Within PET-OMat-S (machine-learned potential), Mn5ZnGa4 [P4/mmm] is found to have a shear modulus (Hill average) of 62.99 GPa, a Young's modulus (Hill average) of 153.8 GPa, an elastic constant C11 of 191.3 GPa, an elastic constant C12 of 23.39 GPa, an elastic constant C13 of 64.31 GPa and an elastic constant C33 of 138.9 GPa.
ZrTa3Al2C2 [P3m1] was studied in MACE-MPA-0 (machine-learned potential), where its shear modulus (Hill average) equals 104.5 GPa, its Young's modulus (Hill average) equals 262.2 GPa, its elastic constant C11 equals 323.1 GPa, its elastic constant C12 equals 120.1 GPa, its elastic constant C13 equals 108.3 GPa and its elastic constant C33 equals 288.3 GPa.
Within HSE, zinc-blende MgSe [F-43m] is found to have a shear modulus (Hill average) of 17.64 GPa, a Young's modulus (Hill average) of 47.30 GPa, an elastic constant C11 of 62.91 GPa, an elastic constant C12 of 42.90 GPa, an elastic constant C44 of 25.78 GPa and a Poisson's ratio (Hill average) of 0.341.
Within r²SCAN, K4Ag2Au2Se3S [Imm2] is found to have a shear modulus (Hill average) of 17.30 GPa, a Young's modulus (Hill average) of 44.60 GPa, an energy of mixing from K2AgAuS2 and K2AgAuSe2 in the P-6m2 structure of 0.315 meV/atom, a Poisson's ratio (Hill average) of 0.289, a longitudinal speed of sound in a polycrystal of 3.295 km/s and a transverse speed of sound in a polycrystal of 1.795 km/s.
ZrRhCuIn [F-43m] was studied in PET-OMAD-S (machine-learned potential), where its shear modulus (Hill average) equals 38.49 GPa, its Young's modulus (Hill average) equals 106.3 GPa, its elastic constant C11 equals 173.4 GPa, its elastic constant C12 equals 136.6 GPa, its elastic constant C44 equals 62.72 GPa and its Poisson's ratio (Hill average) equals 0.381.
MgCdZn4P4 [C2/m] was studied in GGA-PBEsol, where its shear modulus (Hill average) equals 33.02 GPa, its Young's modulus (Hill average) equals 87.19 GPa, its highest zone-centre vibration of the computed cell equals 310.5 cm⁻¹, its energy of mixing from MgZn2P2 and CdZn2P2 in the P-3m1 structure equals 6.186 meV/atom, its Poisson's ratio (Hill average) equals 0.320 and its longitudinal speed of sound in a polycrystal equals 5.008 km/s.
Within r²SCAN, BaIn2O4 [Fd-3m] is found to have a shear modulus (Hill average) of 24.39 GPa, a Young's modulus (Hill average) of 68.60 GPa, an elastic constant C11 of 135.2 GPa, an elastic constant C12 of 115.0 GPa, an elastic constant C44 of 43.43 GPa and a Poisson's ratio (Hill average) of 0.406.
Cs2TlCl5 [I4mm] was studied in PET-OMAD-S+D3(BJ) (machine-learned potential), where its shear modulus (Hill average) equals 4.22 GPa, its Young's modulus (Hill average) equals 11.51 GPa, its elastic constant C11 equals 19.08 GPa, its elastic constant C12 equals 10.21 GPa, its elastic constant C13 equals 12.65 GPa and its elastic constant C33 equals 19.38 GPa.
Within PET-OMAD-S (machine-learned potential), NbPd3Au5 [Imm2] is found to have a shear modulus (Hill average) of 46.16 GPa, a Young's modulus (Hill average) of 127.5 GPa, a highest zone-centre vibration of the computed cell of 197.1 cm⁻¹, an energy of mixing from NbPd8 and NbAu8 in the I4/mmm structure of -74.39 meV/atom, a Poisson's ratio (Hill average) of 0.381 and a longitudinal speed of sound in a polycrystal of 3.872 km/s.
TiTaMo3 [Fmm2] was studied in EAM (force field), where its shear modulus (Hill average) equals 88.74 GPa, its Young's modulus (Hill average) equals 233.2 GPa, its Poisson's ratio (Hill average) equals 0.314, its longitudinal speed of sound in a polycrystal equals 5.590 km/s, its transverse speed of sound in a polycrystal equals 2.910 km/s and its elastic Debye temperature equals 381.8 K.
Within PET-MAD-S 1.6 (machine-learned potential), Li2AgAsSe4 [I-42m] is found to have a shear modulus (Hill average) of 12.06 GPa, a Young's modulus (Hill average) of 32.30 GPa, an elastic constant C11 of 48.02 GPa, an elastic constant C12 of 32.92 GPa, an elastic constant C13 of 26.65 GPa and an elastic constant C33 of 38.10 GPa.
Na2LaSbTe2S2 [P2/m] was studied in GGA-PBEsol, where its shear modulus (Hill average) equals 19.90 GPa, its Young's modulus (Hill average) equals 49.77 GPa, its highest zone-centre vibration of the computed cell equals 220.9 cm⁻¹, its Poisson's ratio (Hill average) equals 0.251, its longitudinal speed of sound in a polycrystal equals 3.622 km/s and its transverse speed of sound in a polycrystal equals 2.090 km/s.
WPd2Au2 [Cm] was studied in MACE-MPA-0 (machine-learned potential), where its shear modulus (Hill average) equals 66.68 GPa, its Young's modulus (Hill average) equals 180.0 GPa, its highest zone-centre vibration of the computed cell equals 176.3 cm⁻¹, its energy of mixing from WPd4 and WAu4 in the I4/m structure equals -30.96 meV/atom, its Poisson's ratio (Hill average) equals 0.350 and its longitudinal speed of sound in a polycrystal equals 4.211 km/s.
Li2BaCaBi2 [C2/m] was studied in GGA-PBEsol, where its shear modulus (Hill average) equals 26.37 GPa, its Young's modulus (Hill average) equals 62.33 GPa, its Poisson's ratio (Hill average) equals 0.182, its longitudinal speed of sound in a polycrystal equals 3.380 km/s, its transverse speed of sound in a polycrystal equals 2.108 km/s and its elastic Debye temperature equals 226.6 K.
Hg2Zn3SeS3Te [Pm] was studied in PET-OMAD-S (machine-learned potential), where its shear modulus (Hill average) equals 20.35 GPa, its Young's modulus (Hill average) equals 54.70 GPa, its highest zone-centre vibration of the computed cell equals 318.1 cm⁻¹, its energy of mixing from Hg2Zn3Se4Te and Hg2Zn3S4Te in the R3m structure equals -1.197 meV/atom, its Poisson's ratio (Hill average) equals 0.344 and its longitudinal speed of sound in a polycrystal equals 3.699 km/s.
Nb2Co2SiGe [P-4m2] was studied in MACE-MPA-0 (machine-learned potential), where its shear modulus (Hill average) equals 81.56 GPa, its Young's modulus (Hill average) equals 215.0 GPa, its energy of mixing from NbCoGe and NbCoSi in the F-43m structure equals 3.833 meV/atom, its Poisson's ratio (Hill average) equals 0.318, its longitudinal speed of sound in a polycrystal equals 6.507 km/s and its transverse speed of sound in a polycrystal equals 3.362 km/s.